Calculated properties

Within MS1, Ni5Al6 in #71 is found to have a reflectance at 589 nm of 41.87 %, a refractive index at 589 nm of 2.554, an extinction coefficient at 589 nm of 2.223, a refractive index at 193 nm of 1.522 and an extinction coefficient at 193 nm of 2.432. Ca2Mg5Si3 in #99 was studied in r2SCAN meta-GGA, where its reflectance at 589 nm equals 47.90 %, its refractive index at 589 nm equals 3.968, its extinction coefficient at 589 nm equals 2.405, its refractive index at 193 nm equals 0.671 and its extinction coefficient at 193 nm equals 1.940. WCo4Ti5 in #123 was studied in DFT (PBEsol), where its reflectance at 589 nm equals 56.64 % and its refractive index at 193 nm equals 0.822. Within DFT (PBEsol), CaAgSb in Pnma (+1% biaxial strain in the (001) plane) is found to have a reflectance at 589 nm of 48.17 %, a refractive index at 589 nm of 4.567, an extinction coefficient at 589 nm of 2.063, a refractive index at 193 nm of 1.242 and an extinction coefficient at 193 nm of 1.802.